Nickel incorporated on the silicon sublattice in 3C-silicon carbide (F-43m) (q = -1, S = 3/2, without phonon–carrier scattering, n_def = 1×10²⁰ cm⁻³) was studied in PBEsol (partly with r2SCAN force constants) + T-matrix and Boltzmann transport (remark: the same calculation in r2SCAN missed its lab check on dopants that give free carriers; the defect's scattering is probably a little low; leaves out scattering by the defect's spin or reorientation; may not be converged in the phonon mesh; from a small supercell, whose images affect the defect strongly), where its lattice thermal conductivity reduction at room temperature equals 52 % and its increase in thermal resistivity at room temperature equals 2.2 m K/kW.
Arsenic incorporated on the oxygen sublattice in monoclinic gallium oxide (three-coordinate oxygen site (two Ga_tet neighbors), defect charge -1, As relaxed off-center, electron–phonon scattering not included, 1 × 10²⁰ defects per cm³, isotropic average) was studied in HSE06 (partly with r2SCAN force constants) + T-matrix and Boltzmann transport (remark: the same calculation in r2SCAN missed its lab check on dopants that give free carriers; the defect's scattering is probably a little low; probably a little high, from the phonon mesh), where its lattice thermal conductivity reduction at room temperature equals 24 % and its increase in thermal resistivity at room temperature equals 20 m K/kW.
Within HSE06 (partly with r2SCAN force constants) + T-matrix and Boltzmann transport, Pt on C's site in C (Fd-3m) (charge +1, 1 unpaired electron, no free-carrier scattering, 1e20 defects/cm³) (remark: the same calculation in r2SCAN missed its lab check on dopants that give free carriers; leaves out scattering by the defect's spin or reorientation; rough, as its electronic state depends on the k-points; the force constants are rough) is found to have a lattice thermal conductivity reduction at room temperature of 86 % and an increase in thermal resistivity at room temperature of 2.4 m K/kW.
Al on In's site in bixbyite In2O3 (Ia-3) (S6-symmetric In site, charge +2, no free-carrier scattering, 1e20 defects/cm³) was studied in r2SCAN + T-matrix and Boltzmann transport (remark: this method missed its lab check on dopants that give free carriers; the defect's scattering is probably a little low), where its lattice thermal conductivity reduction at room temperature equals 27 % and its increase in thermal resistivity at room temperature equals 28 m K/kW.
Titanium incorporated on the gallium sublattice in wurtzite gallium nitride (P6_3mc) (direction-averaged, q = +1, n_def = 1e20 cm⁻³, carrier-phonon scattering not included) was studied in r2SCAN + T-matrix and Boltzmann transport (remark: this method missed its lab check on dopants that give free carriers; the defect's scattering is probably a little low), where its lattice thermal conductivity reduction at room temperature equals 25 % and its increase in thermal resistivity at room temperature equals 1.4 m K/kW.
Within PBEsol (partly with r2SCAN force constants) + T-matrix and Boltzmann transport, chromium incorporated on the boron sublattice in zinc-blende boron phosphide (neutral defect with 3 unpaired electrons, concentration 1 × 10²⁰ cm⁻³) (remark: the same calculation in r2SCAN missed its lab check; leaves out scattering by the defect's spin or reorientation; rough, as its electronic state depends on the k-points; sensitive to a small gap between the defect's levels) is found to have a lattice thermal conductivity reduction at room temperature of 82 % and an increase in thermal resistivity at room temperature of 9.2 m K/kW.
Pb on Al's site in α-Al2O3 (R-3c) (charge +1, no free-carrier scattering, 1e20 defects/cm³, averaged over directions) was studied in HSE06 (partly with r2SCAN force constants) + T-matrix and Boltzmann transport (remark: the same calculation in r2SCAN missed its lab check on dopants that give free carriers; the defect's scattering is probably a little low; may not be converged in the phonon mesh), where its lattice thermal conductivity reduction at room temperature equals 34 % and its increase in thermal resistivity at room temperature equals 14 m K/kW.
Within HSE06 (partly with r2SCAN force constants) + T-matrix and Boltzmann transport, Ca on Zn's site in ZnInGaO4 (R3m) (ordered model, neutral, 1e20 defects/cm³, averaged over directions) (remark: the same calculation in r2SCAN missed its lab check; the real, disordered material conducts heat much less well; probably a little high, from the phonon mesh) is found to have a lattice thermal conductivity reduction at room temperature of 9.0 % and an increase in thermal resistivity at room temperature of 3.9 m K/kW.
Carbon incorporated on the silicon sublattice in zinc-blende GeSi (ordered model, charge q = 0, n_def = 1×10²⁰ cm⁻³) was studied in r2SCAN + T-matrix and Boltzmann transport (remark: this method missed its lab check; the real, disordered material conducts heat much less well), where its lattice thermal conductivity reduction at room temperature equals 29 % and its increase in thermal resistivity at room temperature equals 3.2 m K/kW.
H on As's site in zinc-blende AlAs (F-43m) (charge +2, H relaxed off the site, no free-carrier scattering, 1e20 defects/cm³) was studied in r2SCAN + T-matrix and Boltzmann transport (remark: this method missed its lab check on dopants that give free carriers; the defect's scattering is probably a little low), where its lattice thermal conductivity reduction at room temperature equals 74 % and its increase in thermal resistivity at room temperature equals 29 m K/kW.